Calculations on Fr2RbBiCl6 (P2_1/c) with r²SCAN+rVV10 yield a number of 4p electrons per rubidium atom in filled states of 6.0, a rubidium 4p band centre (filled states only, valence band top at zero) of -8.82 eV, a number of 6s electrons per bismuth atom in filled states of 2.0, a bismuth 6s band centre (filled states only, valence band top at zero) of -8.59 eV, a number of 6p electrons per bismuth atom in filled states of 1.8 and a number of 3p electrons per chlorine atom in filled states of 5.6.
Calculations on Rb2Ba3I8 (C2/m) with r²SCAN+rVV10 yield a number of 4p electrons per rubidium atom in filled states of 6.0, a rubidium 4p band centre (filled states only, valence band top at zero) of -9.54 eV, a number of 5p electrons per barium atom in filled states of 6.0, a barium 5p band centre (filled states only, valence band top at zero) of -11.83 eV, a number of 5p electrons per iodine atom in filled states of 5.8 and an iodine 5p band centre (filled states only, valence band top at zero) of -0.70 eV.
Calculations on MgCu2Zn6 (Immm) with DFT (r2SCAN) yield a number of 3d electrons per copper atom in filled states of 9.8, a barycentre of the filled part of the Cu 3d band referenced to the Fermi energy of -3.15 eV, a number of 3d electrons per zinc atom in filled states of 10 and a barycentre of the filled part of the Zn 3d band referenced to the Fermi energy of -7.74 eV.
With DFT (r2SCAN), we obtain for Ba3Ge6O9N4 (P3) a number of 5p electrons per barium atom in filled states of 5.9, a barium 5p band centre (filled states only, valence band top at zero) of -10.38 eV, a number of 4s electrons per germanium atom in filled states of 0.6, a germanium 4s band centre (filled states only, valence band top at zero) of -7.77 eV, a number of 4p electrons per germanium atom in filled states of 1.1 and a germanium 4p band centre (filled states only, valence band top at zero) of -3.97 eV.
Calculations on Be2(BO3)(OH)·H2O (Cc) with r²SCAN+rVV10 yield a number of 1s electrons per hydrogen atom in filled states of 0.4, a hydrogen 1s band centre (filled states only, valence band top at zero) of -5.72 eV, a number of 2p electrons per boron atom in filled states of 1.1, a boron 2p band centre (filled states only, valence band top at zero) of -4.39 eV, a number of 2p electrons per oxygen atom in filled states of 5.0 and an oxygen 2p band centre (filled states only, valence band top at zero) of -2.92 eV.
With DFT (r2SCAN), we obtain for Tl3TiOF5 (P1) a number of 6s electrons per thallium atom in filled states of 1.8, a thallium 6s band centre (filled states only, valence band top at zero) of -2.32 eV, a number of 6p electrons per thallium atom in filled states of 0.5, a thallium 6p band centre (filled states only, valence band top at zero) of -3.03 eV, a number of 3d electrons per titanium atom in filled states of 1.9 and a titanium 3d band centre (filled states only, valence band top at zero) of -3.35 eV.
With r²SCAN+rVV10, we obtain for C13H8Cu2N3O4 (Cc) a number of 2p electrons per nitrogen atom in filled states of 3.5, a nitrogen 2p band centre (filled states only, valence band top at zero) of -5.13 eV, a number of 1s electrons per hydrogen atom in filled states of 0.7 and a hydrogen 1s band centre (filled states only, valence band top at zero) of -6.61 eV.
With DFT (r2SCAN), we obtain for CuNb2Te4 (Pm) a number of 3d electrons per copper atom in filled states of 9.8, a barycentre of the filled part of the Cu 3d band referenced to the Fermi energy of -2.70 eV, a number of 4d electrons per niobium atom in filled states of 4.3, a barycentre of the filled part of the Nb 4d band referenced to the Fermi energy of -2.18 eV, a number of 5s electrons per tellurium atom in filled states of 1.8 and a barycentre of the filled part of the Te 5s band referenced to the Fermi energy of -11.46 eV.
Calculations on NaAg2ScBr6 (R3) with r²SCAN+rVV10 yield a number of 4d electrons per silver atom in filled states of 9.9, a silver 4d band centre (filled states only, valence band top at zero) of -2.16 eV, a number of 3d electrons per scandium atom in filled states of 1.5, a number of 4p electrons per bromine atom in filled states of 5.5 and a bromine 4p band centre (filled states only, valence band top at zero) of -2.50 eV.
Calculations on Y2CoRhGa (Imm2) with DFT (r2SCAN) yield a number of 4d electrons per yttrium atom in filled states of 2.0, a barycentre of the filled part of the Y 4d band referenced to the Fermi energy of -2.21 eV, a number of 3d electrons per cobalt atom in filled states of 7.8, a barycentre of the filled part of the Co 3d band referenced to the Fermi energy of -1.85 eV, a number of 4d electrons per rhodium atom in filled states of 8.4 and a barycentre of the filled part of the Rh 4d band referenced to the Fermi energy of -2.64 eV.
Calculations on C10H22Br2N2 (C2/c) with r²SCAN+rVV10 yield a number of 4p electrons per bromine atom in filled states of 5.7 and a bromine 4p band centre (filled states only, valence band top at zero) of -0.43 eV.
Calculations on C32H34N2O2S2 (P-1) with r²SCAN+rVV10 yield a number of 2p electrons per nitrogen atom in filled states of 3.1, a nitrogen 2p band centre (filled states only, valence band top at zero) of -6.23 eV, a number of 3p electrons per sulfur atom in filled states of 3.8 and a sulfur 3p band centre (filled states only, valence band top at zero) of -4.25 eV.